Computed values

Task: estimate the revPBE result for a sheet of WTe2 (tungsten telluride) (+3% biaxial strain in its plane).
Answer: E_vac − E_CBM 3.95 eV

Task: estimate the HSE06@PBE result for a sheet of Ba3SnO4 (+1% uniaxial strain along a shortest lattice vector) (remark: doubtful).
Answer: E_vac − E_CBM 2.94 eV

Q: What does DFT (r2SCAN) give for a sheet of ZrSSe (remark: doubtful)?
A: The E_vac − E_CBM is 5.08 eV.

Q: What does DFT (LDA) give for a sheet of SnGeSb4S8?
A: The E_vac − E_CBM is 5.12 eV.

Task: estimate the DFT (LDA) result for a sheet of SnO (stannous oxide) (+3% uniaxial strain along a shortest lattice vector).
Answer: E_vac − E_CBM 2.75 eV

Task: estimate the DFT-PBE result for a sheet of ordered Sn0.25Ge0.75Se (+1.6% biaxial strain in its plane) (remark: doubtful).
Answer: E_vac − E_CBM 3.38 eV

Task: estimate the DFT-PBE result for a sheet of MoSSe (+1.6% uniaxial strain in its plane, at right angles to a shortest lattice vector) (remark: doubtful).
Answer: E_vac − E_CBM 4.57 eV

Q: What does RPBE give for a sheet of BP (boron phosphide)?
A: The E_vac − E_CBM is 4.10 eV.

Q: What does DFT (r2SCAN) give for a sheet of GeSe (germanium monoselenide)?
A: The E_vac − E_CBM is 3.26 eV.

Task: estimate the hybrid DFT (HSE06) result for a sheet of BiCl3 (bismuth trichloride) (+1.6% uniaxial strain in its plane, at right angles to a shortest lattice vector, other dimensions held).
Answer: E_vac − E_CBM 4.29 eV

Task: estimate the DFT-PBEsol result for a sheet of Bi3Sb3SeS2Te6 (+1.6% biaxial strain in its plane) (remark: doubtful).
Answer: E_vac − E_CBM 4.41 eV

Q: What does SCAN give for a sheet of TiSn2S3Se3 (-0.5% uniaxial strain along a shortest lattice vector) (remark: doubtful)?
A: The E_vac − E_CBM is 6.05 eV.

Q: What does BLYP+D3 give for a sheet of Sb2S3 (-1% biaxial strain in its plane)?
A: The E_vac − E_CBM is 4.59 eV.

Task: estimate the hybrid DFT (HSE06) result for a sheet of ScGeBiS4 (remark: doubtful).
Answer: E_vac − E_CBM 5.20 eV

Q: What does DFT-PBEsol give for a sheet of GaS?
A: The E_vac − E_CBM is 3.88 eV.

Q: What does DFT-PBE give for a sheet of PbMgO2?
A: The E_vac − E_CBM is 2.03 eV.

Q: What does PBE+D3(BJ) give for a sheet of Al6Te3Se2S (remark: doubtful)?
A: The E_vac − E_CBM is 3.39 eV.

Q: What does optB88-vdW give for a sheet of WSeTe (remark: doubtful)?
A: The E_vac − E_CBM is 4.13 eV.

Task: estimate the HSE06@PBE result for a sheet of WMoSe4.
Answer: E_vac − E_CBM 3.35 eV

Q: What does DFT-PBEsol give for a sheet of HfSSe (-1% biaxial strain in its plane)?
A: The E_vac − E_CBM is 5.08 eV.

Q: What does r2SCAN+rVV10+SOC give for a sheet of PbO?
A: The E_vac − E_CBM is 1.88 eV.

Q: What does DFT (LDA) give for a sheet of Sb2Te3 (antimony(III) telluride)?
A: The E_vac − E_CBM is 4.26 eV.

Q: What does DFT-PBE give for a sheet of Sn2Ge2P2IBr (remark: doubtful)?
A: The E_vac − E_CBM is 4.26 eV.

Q: What does AM05 give for a sheet of LiSbBr4?
A: The E_vac − E_CBM is 4.49 eV.

Q: What does HSEsol give for a sheet of WMoS4 (-1.5% biaxial strain in its plane)?
A: The E_vac − E_CBM is 3.75 eV.

Task: estimate the HSE06@PBE result for a sheet of ZrMo2O8 (zirconium molybdate) (+1% biaxial strain in its plane).
Answer: E_vac − E_CBM 4.87 eV

Task: estimate the DFT-PBE result for a sheet of MoSe2 (molybdenum diselenide) (-0.5% uniaxial strain along a shortest lattice vector).
Answer: E_vac − E_CBM 3.86 eV

Q: What does DFT-PBE give for a sheet of CaH2O2?
A: The E_vac − E_CBM is 1.21 eV.

Q: What does HSE06@PBE give for a sheet of BiSbSeTe2 (remark: doubtful)?
A: The E_vac − E_CBM is 4.29 eV.

Q: What does WC give for a sheet of Bi3AsSe3Te3?
A: The E_vac − E_CBM is 4.85 eV.

Task: estimate the DFT-PBE result for a sheet of Sc2Te3 (+1% uniaxial strain along a shortest lattice vector).
Answer: E_vac − E_CBM 4.72 eV

Task: estimate the revPBE result for a sheet of ZrNI.
Answer: E_vac − E_CBM 4.26 eV